Simulation summary

| crystal | space group | system | functional | remark | result |
|---|---|---|---|---|---|
| ordered PbS₀.₅Se₀.₅ | P4/nmm | (100) face, 13.0 Å thick layer | HSE06 | - | surface energy γ 0.23 J m⁻² |
| TiMnPtAl | F4̄3m | vanadium substituting for Ti, 1-in-8 replacement | HSE06 | doubtful: it includes the strain energy of another functional's geometry | energy of substitution 1.67 eV |
| KAg₂PSe₄ | I4̄2m | - | PBEsol | without LO-TO splitting | highest phonon wavenumber at q = 0 (without LO–TO splitting) 398 1/cm |
| TiPd2In | Fm-3m | (110) surface, 6.7 Å film | r2SCAN+rVV10+SOC | - | mean density of states in a window of roughly ±0.2 eV centred on EF 0.775 states/eV per atom |
| LaBiO₄ | P2₁/c | - | r2SCANh | - | computed E_LUMO − E_HOMO 2.188 eV |
| AgCrTiS₄ | P2/m | Ni(Cr), 1-in-4 replacement | r2SCAN+rVV10 | - | total spin moment ms of the cell 10 Bohr magnetons; largest on-site spin moment 2.786 Bohr magnetons |
| Sr3Mg2Zn7 | C2/m | (100) surface, 9.3 Å film | PBEsol | - | mean density of states in a window of roughly ±0.2 eV centred on EF 0.584 states/eV per atom |
| ThTlAuSeS₂ | Cmcm | - | TM | - | energy at which optical absorption first reaches 10 per micrometre 2.224 eV; reflectance at 589 nm 34.96 %; real part of the complex refractive index at 589 nm 3.876; k at 589 nm 0.247; real part of the complex refractive index at 193 nm 1.877; k at 193 nm 1.711 |
| Y2Fe2CSn2 | C2/m | (010) surface, 6.1 Å film | HSE06 | - | mean density of states in a window of roughly ±0.2 eV centred on EF 0.378 states/eV per atom; near-EF spin polarization 27.55 %; largest on-site spin moment 2.560 Bohr magnetons |
| Rb₃O₄F | I4/mmm | (110) face, 11.4 Å thick layer | PBEsol | - | mean density of states in a window of roughly ±0.2 eV centred on EF 1.404 states/eV per atom |
| CoRh2Se4 | Fd-3m | - | SevenNet-0 (machine-learned potential) | - | Poisson's ratio νH in the Hill approximation 0.406; longitudinal sound velocity vl (polycrystalline) 3.896 km s⁻¹; S-wave velocity of the polycrystalline material 1.553 km s⁻¹; Debye temperature (elastic) 195.1 K |
| LaRu₂Ga₂B | P4/mmm | Cd(Ga), 1-in-8 replacement | r2SCAN+SOC | - | mean density of states in a window of roughly ±0.4 eV centred on EF 0.353 states/eV per atom |